{"formula": "Ba2AuCu", "sg": "Amm2", "xc": "GGA-PBEsol", "lowest optical phonon frequency at Γ (imaginary shown as negative) [cm^-1]": 62.20}
{"formula": "MnCo3Ga2", "sg": "Cmmm", "xc": "SevenNet-0 (machine-learned potential)", "lowest optical phonon frequency at Γ (imaginary shown as negative) [cm^-1]": 87.96}
{"formula": "MgCdO2", "sg": "Pmmn", "xc": "GGA-PBEsol", "lowest optical phonon frequency at Γ (imaginary shown as negative) [cm^-1]": 92.84}
{"formula": "HfTiAsP", "sg": "P-3m1", "xc": "r2SCAN meta-GGA", "lowest optical phonon frequency at Γ (imaginary shown as negative) [cm^-1]": 99.76}
{"formula": "Na2AgCl3", "sg": "I4/mmm", "xc": "PET-MAD-S 1.6 (machine-learned potential)", "lowest optical phonon frequency at Γ (imaginary shown as negative) [cm^-1]": 47.99}
{"formula": "KLiMgO2", "sg": "C2/m", "xc": "MACE-MPA-0+D3(BJ) (machine-learned potential)", "lowest optical phonon frequency at Γ (imaginary shown as negative) [cm^-1]": 66.29}
{"formula": "MoPt2Cu", "sg": "P4/mmm", "xc": "EAM (force field)", "lowest optical phonon frequency at Γ (imaginary shown as negative) [cm^-1]": 71.83}
{"formula": "HfAuIn", "sg": "P-6m2", "xc": "GGA-PBEsol", "lowest optical phonon frequency at Γ (imaginary shown as negative) [cm^-1]": 41.88}
{"formula": "MgCdHgTe3", "sg": "Cm", "xc": "GGA-PBEsol", "lowest optical phonon frequency at Γ (imaginary shown as negative) [cm^-1]": 27.37}
{"formula": "NiZn2Al6", "sg": "P-62m", "xc": "GGA-PBEsol", "lowest optical phonon frequency at Γ (imaginary shown as negative) [cm^-1]": 85.84}
{"formula": "MnAu2Ag6", "sg": "C2/m", "xc": "SevenNet-l3i5 (machine-learned potential)", "lowest optical phonon frequency at Γ (imaginary shown as negative) [cm^-1]": 60.98}
{"formula": "FeCo2Pt5Ni2", "sg": "P2/m", "xc": "GGA-PBEsol", "lowest optical phonon frequency at Γ (imaginary shown as negative) [cm^-1]": 54.02}
{"formula": "V3SiC", "sg": "Cmcm", "xc": "GGA-PBEsol", "lowest optical phonon frequency at Γ (imaginary shown as negative) [cm^-1]": 158.2}
{"formula": "In6Sn7", "sg": "R-3m", "xc": "MACE-MPA-0 (machine-learned potential)", "lowest optical phonon frequency at Γ (imaginary shown as negative) [cm^-1]": -36.48}
{"formula": "ScZrCu4Ga2", "sg": "P-6m2", "xc": "GGA-PBEsol", "lowest optical phonon frequency at Γ (imaginary shown as negative) [cm^-1]": 89.07}
{"formula": "MgCdZn2Te4", "sg": "P3m1", "xc": "PET-MAD-S 1.6 (machine-learned potential)", "lowest optical phonon frequency at Γ (imaginary shown as negative) [cm^-1]": 26.75}
{"formula": "Ti3MoAl2", "sg": "P-3m1", "xc": "MACE-MPA-0 (machine-learned potential)", "lowest optical phonon frequency at Γ (imaginary shown as negative) [cm^-1]": 131.3}
{"formula": "Rh3Cu", "sg": "R-3m", "xc": "GGA-PBEsol", "lowest optical phonon frequency at Γ (imaginary shown as negative) [cm^-1]": 90.09}
{"formula": "Hf2AsP", "sg": "R-3m", "xc": "MACE-MPA-0 (machine-learned potential)", "lowest optical phonon frequency at Γ (imaginary shown as negative) [cm^-1]": 77.12}
{"formula": "Hf4TiN4", "sg": "I4/m", "xc": "PET-MAD-S 1.6 (machine-learned potential)", "lowest optical phonon frequency at Γ (imaginary shown as negative) [cm^-1]": 127.0}
{"formula": "In5N4P", "sg": "R3m", "xc": "PET-OMAD-S (machine-learned potential)", "lowest optical phonon frequency at Γ (imaginary shown as negative) [cm^-1]": 39.95}
{"formula": "W6Mo", "sg": "I4/mmm", "xc": "EAM (force field)", "lowest optical phonon frequency at Γ (imaginary shown as negative) [cm^-1]": 79.64}
{"formula": "Mo2PtC", "sg": "P-3m1", "xc": "PET-OMAD-S (machine-learned potential)", "lowest optical phonon frequency at Γ (imaginary shown as negative) [cm^-1]": 91.40}
{"formula": "Zn5S2Te3", "sg": "I-4m2", "xc": "GGA-PBEsol", "lowest optical phonon frequency at Γ (imaginary shown as negative) [cm^-1]": 43.61}